With r2SCAN molecular dynamics, we obtain for the recoil ejection of F from the surface of initially bare Al(100), then modified (added F: 0.8 per nm²) (kick along the outward normal to the F atom, which has 2 F-Al bonds to the surface and is outermost, 1.27 nm² cell at 0 K, one trajectory after a recoil of 5.873 eV) (remark: the fragment may still share charge with the slab where its flight was stopped) a maximum force opposing ejection of the F atom of 2.52 eV/Å, an outward z-displacement of F at max. force of 0.63 Å, a polar emission angle as the F comes clear of the surface of 0 °, an in-plane E<sub>k</sub> of the F recoil as it escapes the surface of 0.00 eV, a slab kinetic energy at the moment of F escape of 0.15 eV and a largest slab-atom displacement at the moment the ejected F comes clear of 0.45 Å. Calculations on atomic nitrogen adsorbed on rhodium (211) with NH preadsorbed at 9.4 per nm² (slab cell with a surface area of 1.07 nm²) with optB88-vdW//rev-vdW-DF2 (remark: the same calculation in rev-vdW-DF2 missed its lab check on clean surfaces; the layer rearranges into a higher form than its reference, and a lower one may exist) yield a formation energy (reference species: NH<sub>3</sub>(g), H<sub>2</sub>(g)) of 1.68 eV and an adsorption energy difference from the bare surface (positive if weaker) of 1.49 eV. Calculations on the adsorbed product of the step O-SiMe2(OMe)* + O3 → O-SiMe(OMe)(OOOMe)* (earlier: SiMe2(OMe)2 binds at O-H and loses OMe as MeOH) on α-cristobalite SiO2(101) with 4.9 single silanols per nm² (coverage 0.61 per nm²) with r2SCAN on r2SCAN+rVV10 geometries (remark: the product may have lower forms) yield a ΔVL on adsorption with respect to the adsorbate-free substrate of -0.55 eV. With rev-vdW-DF2, we obtain for an ordered monolayer of the carboxylic acid C5H10O2 (R-COOH → RCOO* + H*, R = butyl, H* on a surface anion) on clean AlN(10-10) (molecular coverage 4.32 nm⁻², 2 per periodic cell) (remark: this kind of calculation missed its lab check; such tilts were far too large) an average cant angle of the tails, measured from the surface normal of 31.5 °.